First-principles data

DD-r2SCAN run on HfO2 [Pca21], Mg on Hf's site, net spin 1 μB at charge -1 and 0 μB at charge -2 (remark: one charge is never the lowest (negative U)) finished: charge-state transition level (2-/-) referenced to the VBM = 1.60 eV, charge-state transition level (2-/-) under the CBM = 5.28 eV